At the HSE06 level, CuInSnTe4 (I-4) shows a volume of 33.2 Å³/atom.
At the MACE-MPA-0 (machine-learned potential) level, PtNi2Ga (#119) shows an elastic constant C44 of 83.56 GPa, a Poisson's ratio (Hill average) of 0.355, a longitudinal speed of sound in a polycrystal of 4.669 km/s, a transverse speed of sound in a polycrystal of 2.213 km/s and an elastic Debye temperature of 316.9 K.
According to TASK, K2Au2TiSe4 (#21) has an electron effective mass of 0.88 m_e.
At the HSE06 level, Cd2Mg4Se3S3 (#1) shows a theoretical band gap of 3.09 eV.
At the r2SCAN+D3(BJ) level, Cd2Zn3Ga3 (#155) shows a volume of 17.4 Å³/atom.
At the HSE06 level, Pb4SSe2Te (R-3m) (R3m order with 40% unlike pairs) shows an energy relative to the R3m order with 20% unlike pairs of 0.035 meV/atom.
At the rVV10 level, alpha-oxygen (pressurized to 3 GPa) shows a magnetic moment of 1.00 μB/atom.
According to LDA, Mn2PtAl3 (#47) (parallel magnetic moments) has a magnetic moment of 0.46 μB/atom.
According to r2SCAN, PdFe6 (#12) has a density of 8.488 g/cm³, a mean distance to the nearest neighbour of 2.488 Å, a lattice constant a of 9.266 Å, a lattice constant b of 2.905 Å, a lattice constant c of 6.483 Å and a β of the conventional cell of 98.16 °.
At the LDA (VWN) level, PtLi7 (Fm-3m) (+2% biaxial strain in the (001) plane) (remark: doubtful: the k-mesh, or the interpolation on it, may be too coarse) shows a density of states within about 0.2 eV of the Fermi level of 0.366 states/eV per atom.
At the PET-OMat-S (machine-learned potential) level, V4Co4SiGe3 (#215) shows a volume of 13.8 Å³/atom.
According to SevenNet-0 (machine-learned potential), YPd2Bi (#123) (67% unlike-species pairs, P4/mmm ordering) has an energy relative to the Fm-3m order of 56.77 meV/atom.
At the PET-OMat-S (machine-learned potential) level, ScNiGa (#189) (+1.5% uniaxial deformation along [1-100]) (remark: doubtful: it relaxed to a cell whose proportions differ from the given one's by over 8%) shows a volume of 15.7 Å³/atom.
According to HSE06, Ca3La3As2PS3 (#8) (in the Ca3Y3As2PS3 lattice) has a mean distance to the nearest neighbour of 2.843 Å and a mean distance from the La site to its 6 nearest neighbours of 2.903 Å.
According to PBEsol+SOC, Y2Co5As2 (#123) has a magnetic moment of 0.09 μB/atom.
At the PBEsol level, Mn5Co6Ge (Immm) shows a longest distance from Co to its first shell of neighbours of 2.455 Å.
According to HSE06, Rb3KCu2P2 (Pm) has a theoretical band gap of 1.89 eV.
According to r2SCAN+rVV10, NbMnRuGa (#216) (remark: doubtful) has a lowest optical phonon at the zone centre (negative if imaginary) of 142.3 cm⁻¹.
At the r2SCAN+D3(BJ) level, Ni2Se3S (#12) (+1.5% isotropic strain within the (010) plane) shows a volume of 17.6 Å³/atom.
According to PBEsol+SOC, CuPo (#216) has a density of states within about 0.2 eV of the Fermi level of 0.587 states/eV per atom and a mean Fermi velocity of 5.997 10⁵ m/s.
At the LAK level, thortveitite-type scandium pyrogermanate (remark: doubtful) shows an electron effective mass of 0.52 m_e.
According to r2SCAN, Ti4CoCu8Al3 (#123) (pressurized to 4 GPa) has a density of states within about 0.4 eV of the Fermi level of 0.541 states/eV per atom, a spin polarisation near the Fermi level of 3.72 % and a largest spin moment on one atom of 1.771 μB.
At the HSE06 level, Zn2SeO (#115) shows a theoretical band gap of 1.46 eV.
At the HSE06 level, Nb3Si5C8 (#156) (pressurized to 2 GPa) shows a density of states within about 0.4 eV of the Fermi level of 0.250 states/eV per atom.